Calculated properties

Calculations on a hexagonal IrB3(10-10) slab (space group P6_3/mmc) with DFT-r2SCAN yield a work function φ of 4.72 eV.
Calculations on an orthorhombic Cd5Au4Cs2(1 1 1) slab (space group Fmmm) with DFT-r2SCAN yield a work function φ of 2.80 eV.
Calculations on the (0001) surface of Li2SrZn2Si2 (space group R-3m) with DFT-r2SCAN yield a work function φ of 2.74 eV.
With DFT-r2SCAN, we obtain for the (0001) surface of Na5Ag2Tl5 (space group R-3m) a work function φ of 3.08 eV.
With DFT-r2SCAN, we obtain for an orthorhombic Zr2HfC2(0 0 1) slab (space group Fddd) a work function φ of 3.00 eV.
Calculations on an orthorhombic Ti3GeN(1 3 0) slab (space group Cmcm) with DFT-r2SCAN yield a work function φ of 4.03 eV.
With DFT-r2SCAN, we obtain for a tetragonal VHf5Si4(1 0 0) slab (space group P4/m) a work function φ of 3.66 eV.
Calculations on an orthorhombic Ga2Co3Ge(1 5 1) slab (space group Cmmm) with DFT-r2SCAN yield a work function φ of 4.54 eV.
Calculations on the (001) surface of Cr3Te2S2 (space group C2/m) with DFT-r2SCAN yield a work function φ of 4.66 eV.
Calculations on a cubic Pt3Gd(1 1 1) slab (space group Pm-3m) with DFT-r2SCAN yield a work function φ of 4.26 eV.
With DFT-r2SCAN, we obtain for a monoclinic Pt5Fe2(1 0 1) slab (space group C2/c) a work function φ of 4.85 eV.
With DFT-r2SCAN, we obtain for a tetragonal Fe4Ge(1 0 0) slab (space group I4/m) a work function φ of 3.87 eV.
With DFT-r2SCAN, we obtain for a tetragonal Co4Fe5(1 1 0) slab (space group I4/mmm) a work function φ of 4.93 eV.
Calculations on the (112) surface of YCo2B2C (space group I4/mmm) (no spin) with DFT-PBEsol yield a work function φ of 4.27 eV.
Calculations on a rhombohedral Co2Fe7Lu3(10-11) slab (space group R-3m) with DFT-r2SCAN yield a work function φ of 3.28 eV.
Calculations on an orthorhombic In5Sc3(1 1 1) slab (space group Cmmm) with DFT-r2SCAN yield a work function φ of 3.74 eV.
With DFT-r2SCAN, we obtain for a rhombohedral Au4MgSc3(10-10) slab (space group R-3m) a work function φ of 3.50 eV.
With DFT-r2SCAN, we obtain for the (112) surface of La2Rh (space group Pnma) a work function φ of 2.92 eV.
Calculations on a tetragonal Ru2CaSi2(0 0 1) slab (space group I4/mmm) with DFT-r2SCAN yield a work function φ of 2.25 eV.
Calculations on an orthorhombic TaScB4(1 1 2) slab (space group Immm) with DFT-r2SCAN yield a work function φ of 4.23 eV.
With r2SCAN+rVV10, we obtain for the (201) surface of BaZn3Al2 (space group Cmcm) a work function φ of 3.60 eV.
Calculations on a tetragonal Tb4Se5(0 0 1) slab (space group I4/m) with DFT-r2SCAN yield a work function φ of 3.00 eV.
With DFT-PBEsol, we obtain for an orthorhombic TlCaSr(1 1 2) slab (space group Pnma) a work function φ of 2.97 eV.
Calculations on an orthorhombic AlSc2Si(1 1 0) slab (space group Amm2) with DFT-r2SCAN yield a work function φ of 4.13 eV.
Calculations on a V-phase Ni4Nb4Si7(2 1 1) slab (spin-restricted) with DFT-r2SCAN yield a work function φ of 4.57 eV.
With DFT-r2SCAN, we obtain for a tetragonal PdRe(0 0 1) slab (space group P4/mmm) a work function φ of 4.13 eV.
With DFT-r2SCAN, we obtain for a hexagonal GaNb4C2(20-21) slab (space group P6_3/mmc) a work function φ of 4.06 eV.
Calculations on a hexagonal Zr2Sc3Sb3(10-12) slab (space group P6_3/mcm) with r2SCAN+rVV10 yield a work function φ of 3.71 eV.
Calculations on a hexagonal Re4Hf9As(11-20) slab (space group P6_3/mmc) with DFT-r2SCAN yield a work function φ of 3.35 eV.
With DFT-r2SCAN, we obtain for the (01-18) surface of Sc8TiN6 (space group R-3) a work function φ of 3.37 eV.
With DFT-r2SCAN, we obtain for a cubic InRuSc2(1 0 0) slab (space group Fm-3m) a work function φ of 3.65 eV.
With DFT-r2SCAN, we obtain for a monoclinic V5C2(2 0 1) slab (space group C2/m) a work function φ of 4.67 eV.